Calculated properties

Crystal  Space group  Case  Method  Result
WMoC  P3m1  -  DFT-PBEsol  density of states within about 0.2 eV of the Fermi level 0.463 states/eV per atom; mean Fermi velocity 6.595 10⁵ m/s; shear modulus (Hill average) 161.3 GPa; Young's modulus (Hill average) 413.0 GPa; elastic constant C11 527.7 GPa; elastic constant C12 153.7 GPa
RhNiAs  P4/nmm  (1 0 0) facet, 7.1 Å thin film  DFT-r2SCAN  density of states within about 0.2 eV of the Fermi level 0.586 states/eV per atom
Pt2Mo-type VNi2  Immm  (0 0 1) facet, 11.3 Å thin film  DFT-PBE  density of states within about 0.2 eV of the Fermi level 1.258 states/eV per atom
HfZrN2  P4/mmm  (1 1 0) facet, 6.8 Å thin film  WC  density of states within about 0.2 eV of the Fermi level 0.345 states/eV per atom